First-principles data

[ωB97X-D3(BJ)] gaseous In(tBu)2⁻, singlet, anion of: bis(tert-butyl)indium: q_Hirshfeld(In) = -0.04 e, Hirshfeld charge on each tert-butyl ligand = -0.48 e
[HSE06-D3(BJ)//r²SCAN+rVV10] β-ZrF4(100) surface, reaction Zr(OCH3)3* + F* + Si(CH3)3(OCH3)(g) → Zr(OCH3)4* + SiF(CH3)3(g) at a top Zr atom (originally bonded to 6 F), 1.54 nm² supercell (remark: not checked against measurements; a state may be metastable): ΔE_uptake of the ligand = -0.04 eV
[r²SCAN-D4//ωB97X-D3(BJ)] gaseous Sc(OH)2, name: dihydroxoscandium (remark: not checked against measurements): IP_vert = 6.02 eV, adiabatic ionization potential = 5.90 eV, vertical EA = 0.40 eV, adiabatic electron affinity EA_ad = 0.46 eV, vertical detachment energy (VDE) of the anion = 0.43 eV
[DFT (r2SCAN)] AlN in the flat-layer P6_3/mmc-type hexagonal structure (planarity imposed), 16.7% of cation sites occupied by Y, in-plane lattice fixed to that of wurtzite (0001) at 0% biaxial strain, one Al40Y8N48 special quasirandom structure (remark: not checked against measurements): ΔE vs. wurtzite film = 402.1 meV per formula unit
[PBEsol on r²SCAN+rVV10 geometries] wurtzite-phase GaN (0001) layer between two grounded Ta-terminated TaN (111) contacts, t = 8 cation layers, B1 TaN strain-matched to the film, single-domain state (remark: not checked against measurements; an interface reacted; a band edge is near the Fermi level in r2SCAN+rVV10, so carriers may spill into the film): electric field in the film perpendicular to the interfaces (positive in the polarisation direction) = -2.6 MV/cm
[rev-vdW-DF2] Al(N(CH3)2)(CH3) adsorbed on the aluminum-terminated (110) surface of γ-phase TiAl: shortest Al–Ti bond length between adsorbate and surface = 2.71 angstrom, shortest bond from adsorbate Al to surface Al = 2.79 angstrom, shortest N–Al bond length between adsorbate and surface = 1.99 angstrom, Al–C bond distance in the adsorbate = 1.99 angstrom, Al–N bond distance in the adsorbate = 2.01 angstrom, C–N bond distance in the adsorbate = 1.48 angstrom
[LDA on r²SCAN+rVV10 geometries] 180° polarization domain wall on (10-10) in wurtzite-structure Al0.500Mg0.250Ti0.250N, zigzag-type IDB*, one random solid-solution snapshot, N = 216 sites (remark: not checked against measurements): domain wall formation energy (DWE) = 162 mJ/m², mean Eb for domain wall motion by one step, wall kept flat = 262 mJ/m²
[harmonic transition-state theory on rev-vdW-DF2] surface decomposition of CH3CHCH* to CH3CCH* + H* on the Al termination of θ-CuAl2(001) (remark: this method missed its lab check on barriers): lg(k_fwd/s⁻¹) at 200 °C = 3.4, lg(k_fwd/s⁻¹) at 300 °C = 5.2, lg(k_fwd/s⁻¹) at 400 °C = 6.4, 300 °C reverse rate constant per site at unit coverages, log10(k/s⁻¹) = 8.7
[rev-vdW-DF2//r²SCAN+rVV10] amorphous Si3N4 with 4.3×10¹⁴ cm⁻² NH2 and 4.3×10¹⁴ cm⁻² NH, reaction N-[C6H12BO2]* + MoO2Cl2 → N-MoOCl2(O[C6H12BO2])* at a full inhibitor layer of pinacolborane (bound by HBpin + H* → BC6H12O2* + H2; 1.7 per nm²), less one molecule per cell,, surface cell area 1.16 nm² (remark: not checked against measurements; its edge-sharing tetrahedra may be unusually reactive; one patch of a glass that a learned potential made; the slab has a lower form): ETS − E(separated reactants) = 0.89 eV, activation barrier relative to the adsorbed state = 2.17 eV, ΔE_rxn (separated reactants → adsorbed products) = -0.93 eV
[HSE06 on r²SCAN+rVV10 geometries] w-ZnO:Be with Be at 25% of cation sites, (0001) thin film under -2% biaxial strain, one quasirandom Zn36Be12O48 supercell (remark: this method missed its lab check): computed energy band gap (counting any defect levels) = 3.4 eV
[RPBE//rev-vdW-DF2] the reaction CH3CCCCH2* + O* → CH3CCCCH* + OH* on Mo(110) (remark: not checked against measurements): ΔE_rxn (species adsorbed separately) = 0.55 eV
[r²SCAN+rVV10] substrate-free Hf0.5Zr0.5O2 film 6 cation layers thick, cut parallel to the (001) plane of the monoclinic P21/c crystal, Hf and Zr alternating plane by plane, 1 surface O swapped for 2 Cl apiece on each side of a cell of area 27 Å² (remark: not checked against measurements): interplanar spacing of cation planes 1 and 2, indexed from the surface with the higher vacuum energy level = 2.391 angstrom, interplanar spacing of cation planes 2 and 3, indexed from the surface with the higher vacuum energy level = 2.531 angstrom, interplanar spacing of cation planes 3 and 4, indexed from the surface with the higher vacuum energy level = 2.550 angstrom, interplanar spacing of cation planes 4 and 5, indexed from the surface with the higher vacuum energy level = 2.528 angstrom, interplanar spacing of cation planes 5 and 6, indexed from the surface with the higher vacuum energy level = 2.386 angstrom
[r²SCAN+rVV10] wurtzite AlN(0001) capacitor with shorted RuAl(110) electrodes, 8 cation layers thick, CsCl-type RuAl strained to match the film, abrupt interfaces, single domain (remark: this method missed its lab check; the electrode is strained by up to 6.2%; an electrode reconstructed; includes any change in the interface's bonding): ΔΦB for electrons (P away from electrode − P toward electrode) = -0.34 eV, electron barrier for polarization away from the electrode minus that for polarization toward it, with the difference scaled to a thick film = -0.34 eV, effective screening length λ_eff = -0.011 angstrom
[r²SCAN+rVV10] hydroxylated monoclinic HfO2(-111), with 2.3 terminal OH and 2.3 bridging OH per nm², band of the bend of OH bonded to two Hf (the lower in wavenumber of 2 such; one mode per cell) at the reacting site after the step O-H* + SiMe2(NMe2)2 → O-SiMe2(NMe2)* + HNMe2, 1.3 nm² cell (remark: such values missed their lab check in r2SCAN+rVV10; the product may have lower forms): harmonic normal-mode frequency = 723 cm^-1, harmonic wavenumber after deuteration (H → D) = 531 cm^-1
[PBE0-D3(BJ)//ωB97X-D3(BJ)] dissociative ionization of gaseous WH3 into WH2 + H⁺ + 2 e⁻ by electron impact (remark: not checked against measurements): thermodynamic threshold (T = 0 K) = 16.43 eV
[r²SCAN+rVV10] fluorinated α-Al2O3 (0001) surface, bridging F density 15.3 nm⁻², following replacement of 4.4 O nm⁻² at 2 F per O, reaction O(surface) + 2 HF(g) → 2 F(surface) + H2O(g), 1.37 nm² supercell (remark: not checked against measurements; a rebuilt layer, which a real surface needn't reach): average reaction energy from zero to this coverage = -0.77 eV, ΔEr averaged over the coverage interval starting at 2.9 nm⁻² and ending at this coverage = -1.11 eV
[r²SCAN+rVV10] Si2Cl6 on substrate-free monolayer h-BN, 0.74 intact molecules per nm²: net Bader charge of the adsorbate = -0.01 e, E_vac(after adsorption) − E_vac(before adsorption) = -0.01 eV
[r²SCAN+rVV10] bare Si(100) p(2×2) surface with tilted dimers, surface Si atom (bonded to 3 Si, and to Cl of the adsorbate; 0.3 Å below the adsorbate-free surface's top heavy atom) beside the adsorbed product of the step HfCl4 → HfCl3* + Cl*, 0.85 nm⁻² coverage (remark: the product may have lower forms): smallest bonded Si–Si distance = 2.36 angstrom, Si-Si bond length (max) = 2.40 angstrom, Si–Cl(ads) bond length = 2.08 angstrom
[rev-vdW-DF2] Ta(NH2)I3 on N-terminated ε-TaN(10-11) (remark: some starts fell apart, so it may be short-lived): net Bader charge of the adsorbate = -0.55 e, work function shift on adsorption at 1 adsorbate per 1.12 nm² = -0.14 eV, highest harmonic vibrational frequency of the adsorbate = 3427 cm^-1
[detailed balance with unit sticking on r²SCAN+rVV10//rev-vdW-DF2] Al(C2H5)F2 adsorbed on the Al-terminated RuAl(100) surface (remark: the same calculation in rev-vdW-DF2 missed its lab check on binding energies): log10 k_des (s⁻¹) at 200 °C = -10.9, log10 k_des (s⁻¹) at 300 °C = -5.8, log10 k_des (s⁻¹) at 400 °C = -2.3
[LAK] InTaS2 (P-6m2), structure optimized with r2SCAN: resistivity–mean free path product for transport along a, constant-λ approximation = 16.8 ×10⁻¹⁶ Ω m², product of bulk resistivity and electron mean free path for current along c, with constant mean free path = 39.2 ×10⁻¹⁶ Ω m², product of bulk resistivity and electron mean free path ρ0λ (constant λ, conductivity averaged over directions) = 20.7 ×10⁻¹⁶ Ω m²
[r²SCAN+rVV10] fluorinated β-Ga2O3(010), θ(F) = 11.6 nm⁻², ligand transfer F* + HI → I* + HF, which hands I to a top Ga atom (originally bonded to 3 F and 2 O), 1.37 nm² supercell (remark: not checked against measurements; the surface is metastable, as it has a lower form): E_ads before reaction (negative = bound) = -0.77 eV, final-state energy before desorption, relative to the separated reactants = -1.34 eV, net reaction energy including product desorption, relative to the separated reactants, for the lowest-energy surface form found = -0.74 eV
[hybrid DFT (HSE06)] rutile TiO2 (P42/mnm), Ni interstitial (Ni_i) (remark: a lower state may be missing; not converged with the cell's size; less sure for a partly filled d or f shell; a charge may not be stable; the host's gap is unsure; this method missed its lab check): ε(2+/+) − Ev = 3.36 eV, Ec − ε(2+/+) = 0.04 eV, ε(+/0) − Ev = 3.39 eV, Ec − ε(+/0) = 0.02 eV
[PBE0-D3(BJ)] gas-phase reaction GeH3(NEt2) → GeH3(NHEt) + C2H4: absolute value of the TS imaginary frequency = 1012 cm^-1, transition-state C-H bond length (bond being broken) = 1.730 angstrom, transition-state N-C bond length (bond being broken) = 1.567 angstrom, N···H separation in the TS structure for the nascent bond = 1.139 angstrom